First-principles data

r2SCAN+rVV10 gives a neutral O vacancy (site 3 of 4) in BaLaNiBiO6 (Cm) (30-atom cell, from the pure elements) (remark: doubtful: it includes the strain energy of another functional's geometry) an energy of formation of 1.02 eV.

HSEsol gives an orthorhombic PbCa3H2(110) slab (No. 63) (slab thickness = 20.8 Å) an ionization energy of 3.14 eV.

r2SCAN+D3(BJ) gives a nanosheet of trigonal SnHf2S6 (No. 162) (layer count 1) an ionization energy of 6.94 eV.

r2SCAN+rVV10 gives RbLaSiC4N8 (I-4) a calculated largest gap near EF of 4.752 eV and a calculated energy gap between occupied and unoccupied states of 4.752 eV.